DFT results

crystal & method & surface energy [J/m²] & clearing potential [eV] & distance to a phase boundary [eV] & segregation energy [eV] \\
\hline
Ge incorporated in Si(001) at ε = −2% under Br exposure with Δμ(Br) = −0.35 eV & r2SCAN & 0.699 & -1.04 & 0.67 & -0.0285 \\